Hf<sub>2</sub>TaC<sub>3</sub> (space group P-3m1) was studied in GGA-PBEsol, where its DOS within ~0.2 eV of E<sub>F</sub> equals 0.231 states/eV per atom, its Hill shear modulus equals 215.2 GPa, its Young's modulus (Voigt–Reuss–Hill average) equals 516.0 GPa, its C<sub>11</sub> equals 563.0 GPa, its C<sub>12</sub> equals 136.3 GPa and its C<sub>13</sub> equals 157.4 GPa.